Simulation summary

PW91 predicts that L10 CoPd has a D(E) averaged from about 0.4 eV below to about 0.4 eV above E$_{F}$ of 1.213 states/eV per atom, a degree of spin polarisation around E$_{F}$ of -76.55 % and a maximum atom-resolved spin moment of 1.960 μB. When CoPd (phase not stated) is measured, the ordered moment is 2 μB (for Co, neutron diffraction).

DFT-PBE gives a neutral C-on-Si antisite in TaSiC2 (P3m1) (36-atom cell) a D(E) averaged from about 0.4 eV below to about 0.4 eV above E$_{F}$ of 0.358 states/eV per atom.

DFT-PBE predicts that a neutral vacancy on the Zr sublattice in OsZr (#221) (simulation box of 32 atoms) has a D(E) averaged from about 0.4 eV below to about 0.4 eV above E$_{F}$ of 0.329 states/eV per atom.

DFT (LDA) gives CaCu5-type lanthanum pentanickel a D(E) averaged from about 0.4 eV below to about 0.4 eV above E$_{F}$ of 1.105 states/eV per atom, a degree of spin polarisation around E$_{F}$ of -20.89 % and a maximum atom-resolved spin moment of 0.263 μB.